{"formula": "pristine TiN(100)", "case": "reaction Ru(chd)(CO)3 → Ru(chd)(CO)2* + CO* (Ru(chd)(CO)3 = tricarbonyl(1,3-cyclohexadiene)ruthenium) at a full inhibitor layer of aniline (bound by aniline → C6H6N* + ½ H2; 4.5 per nm²), less one molecule per cell,, 1.78 nm² supercell, gas pressure 10 Pa", "xc": "transition-state theory on rev-vdW-DF2//r2SCAN+rVV10", "remark": "not checked against measurements; a higher saddle may lie on the way; no saddle was found; the products lie above the transition state; with estimated vibrations", "base-10 logarithm of the per-site forward rate in s⁻¹ at 250 °C, assuming no reverse reaction": -6.0}